Calculated properties

r2SCAN ΔSCF predicts that S on the As site next to Zn on the Ga site in cubic gallium arsenide (charge 0, atom: As with 1 Zn at 2.43 Å and 3 Ga at 2.43 to 2.44 Å, 2.4 Å from the defect) (remark: such values missed their lab check; one k-point can split like atoms by about 0.3 eV) has a binding-energy shift of the As 3d photoemission peak from its position in the defect-free material of -0.27 eV, an initial-state As 3d binding-energy shift with respect to the pristine crystal of -0.30 eV and a core-hole screening component of the arsenic 3d XPS chemical shift vs. the defect-free crystal of 0.03 eV.